According to r2SCAN ΔSCF on r2SCAN+rVV10 geometries, a surface Ni atom (bonded to 6 Al and 4 Ni, and to Si and I of the adsorbate; level with the adsorbate-free surface's top heavy atom; one of 2 alike) beside intact adsorbed SiH2I2 on bare NiAl(110) (coverage 1.08 per nm²) (remark: its lab check passed, but had no case like this; partly dissociated, with a bond stretched by over 18%) has a Ni 2p3/2 core-level binding energy relative to E_F (calibrated against one experimental peak) of 853.07 eV, a Ni 2p3/2 BE shift from the substrate signal of 0.20 eV, a Ni 2p3/2 CLS in the initial-state approximation, relative to the substrate peak of 0.14 eV and a final-state relaxation term in BE(Ni 2p3/2) − BE(substrate Ni 2p3/2) of 0.06 eV.

According to r2SCAN ΔSCF on r2SCAN+rVV10 geometries, a surface Ni atom (bonded to H and 4 Si, and to Ge of the adsorbate; 0.1 Å above the adsorbate-free surface's top heavy atom) beside reacted GeH4 (split into GeH3 (on Ni and Si) and H (on Si)) on bare NiSi (010) substrate (Pnma axes, b < a, c) (adsorbed at an areal density of 0.89/nm²) (remark: its lab check passed, but had no case like this; the thin slab distorts; the surface is metastable, as it has a lower form; its calibration, in a metal, may not carry over; other products may be lower) has a Ni 2p3/2 core-level binding energy relative to E_F (calibrated against one experimental peak) of 853.20 eV.